Simulation summary

Crystal, Symmetry, System, Method, Lowest zone-center optical phonon frequency (negative if imaginary) [cm-1]
SiTe2 (silicon ditelluride), "Ibam, No. 72", "(001) biaxial strain, ε∥ = +1.5%, ε⊥ = 0", vdW-DF-cx, 48.92
In2PSb, P3m1, -, PBEsol, 26.52
Ti3MoSi2, Fmm2, -, MACE-MPA-0 (machine-learned potential), 104.6
ordered CrS1.5Se0.5, "P3m1, No. 156", -, PET-MAD-S 1.6+D3(BJ) (machine-learned potential), 28.99